Simulation summary

- a-SiO2 (4.1 OH/nm²), reaction O-H* + RuO4 → O-RuO3(OH)* at a full inhibitor layer of pivalic acid (bound by tBuCOOH + OH* → C5H9O2* + H2O; 2.8 per nm²), 1.45 nm² supercell, gas pressure 10 Pa: transition-state theory on optB88-vdW//r2SCAN+rVV10 (remark: not checked against measurements; one patch of a glass that a learned potential made; the slab has a lower form; with estimated vibrations) common logarithm of the forward reaction rate coefficient (per second, from the adsorbed state) at 250 °C -1.8
- aminated monoclinic HfO2(001), with 3.8 bridging NH2 and 3.8 bridging OH per nm², reaction BuSH → SBu* + H* (by S-H scission; BuSH = butanethiol), 1.06 nm² cell, gas at 10 Pa: transition-state theory on ωB97M-V//r2SCAN+rVV10 (remark: r2SCAN+rVV10 missed its lab check on sticking probabilities; the slab has a lower form; with estimated vibrations) common logarithm of the forward reaction rate coefficient (per second, from the adsorbed state) at 250 °C 9.1